Calculated properties

We ran ωB97X-D3(BJ) on the gas-phase oxidative addition Ru(CH3)Cp(CO) + SiH4 → RuH(SiH3)(CH3)Cp(CO) (remark: the bond is only partly broken in the product) and found that its Si–H distance in the product (broken bond) is 1.93 Å, its MBO of the broken Si–H bond in the product is 0.26, its r(Ru–Si) for the bond formed in the product is 2.37 Å, its MBO(Ru–Si) for the new bond in the product is 0.81, its r(Ru–H) for the bond formed in the product is 1.60 Å and its MBO(Ru–H) for the new bond in the product is 0.64.
When gaseous SiHFI2⁺ (doublet, cation of: fluorodiiodosilane) is calculated with ωB97X-D3(BJ), the Si–H interatomic distance is 1.461 Å, the Si–F interatomic distance is 1.564 Å, the distance from the silicon centre to a ligand iodine atom is 2.423 Å, the F–Si–H angle is 114 deg, the minimum F-Si-I angle is 112 deg and the largest F–Si–I bond angle is 113 deg.